- perovskite BaTiO₃ with 2 Ba replaced by Ca and 2 Ti by Hf in a supercell of 8 formula units, one fully relaxed SQS supercell, Cm symmetry, a_pc ≤ b_pc ≤ c_pc: r²SCAN+rVV10 (remark: not checked against measurements; the cell is polar, so this may be a frozen ferroelectric's response; includes local shifts around the defects) ionic polarization from formal charges 28.7 μC/cm²
- zircon-type ZrSiO₄, H–Al complex (Hᵢ–Al_Si), charge -1, spin 1/2, about C1 symmetry, nucleus: Zr with 8 O at 2.17 to 2.34 Å and 1 H at 2.49 Å, with the most spin: HSE06 (remark: hardly checked against measurements for such a metal; this charge is never the stable one; the orbital term is left out, and may be large; the isotropic part lacks core polarization) axial ⁹¹Zr hyperfine coupling b (A∥ = a + 2b) 26.8 MHz
- *Al(CH₃)₃ decomposition to *Al(CH₃)₂ + *CH₃ over the Al-terminated (110) facet of Al₃Ta already covered by 5.7 I adatoms per nm², in-plane cell area 1.4 nm²: optB88-vdW//rev-vdW-DF2 (remark: the same calculation in rev-vdW-DF2 missed its lab check on clean surfaces' barriers; only an estimate, as no saddle converged; it binds differently on the clean surface; the clean surface's value is doubtful) energy of the transition state less that on the clean surface, both relative to the gas 0.42 eV
- In on Al's site near the interface of Al2O3 on As-terminated In0.5Ga0.5As(001), 0.2 Å into the amorphous Al2O3 from interface 1, the upper As-terminated (001) face of In0.5Ga0.5As against Al2O3, at a site bonded to 1 As + 4 O: HISS (remark: one site in one model; includes a wider rearrangement of the stack; not converged with the cell's size; the same calculation in HSE06 missed its lab check) transition level above valence band of In0.5Ga0.5As (0/-1) 0.54 eV
- clean monoclinic HfO₂(-111) surface, one impact of a neutral 50 eV Ar atom, 30° from the surface normal, b = 0.55 Å from Hf (1.2 Å below top) and b = 1.68 Å from O (0.6 Å below top), T_slab = 0 K, depth below the uppermost host atom, negative above: r²SCAN molecular dynamics (remark: one trajectory, not a mean) depth of the projectile (at 0.8 fs) -2.73 Å, depth of the projectile (at 5 fs) -2.16 Å, depth of the projectile (at 9.2 fs) -1.60 Å, depth of the projectile (at 13.4 fs) -1.04 Å, depth of the projectile (at 17.7 fs) -0.49 Å, depth of the projectile (at 22.9 fs) -0.05 Å
- the reaction OCHCC(O)O* → CC(O)O* + HCO* on Ir(100): rev-vdW-DF2 C-C distance in the transition state (breaking bond) 1.99 Å, magnitude of the transition state's imaginary frequency (rigid slab) 368 cm-1, net Bader charge on the adsorbate in the transition state -1.04 e, zero-point correction to the forward barrier -0.06 eV
- α-quartz GeO2 (space group P3121), Al on Ge's site next to Si on Ge's site, charge 0, spin 1/2, about C1 symmetry, nucleus: Si with 4 O at 1.60 to 1.63 Å, part of the defect, 3.48 Å from the atom with the most spin: DD-PBE0 on HSE06 geometries (remark: HSE06, which gave the structure, may spread the hole too far) net spin on the atom (in its Voronoi cell) -0.001 electrons
- wurtzite AlN (space group P63mc), Ca on Al's site next to Si on Al's site, in its lowest form at each charge: r2SCAN (remark: the spin is unsure; the pair may not be bound; not checked against measurements) lowest principal value of the elastic dipole (positive if it expands the crystal) (charge +2, Fermi level at the valence band top) 5.2 eV, middle principal value of the elastic dipole (positive if it expands the crystal) (charge +2, Fermi level at the valence band top) 8.9 eV, highest principal value of the elastic dipole (positive if it expands the crystal) (charge +2, Fermi level at the valence band top) 20.8 eV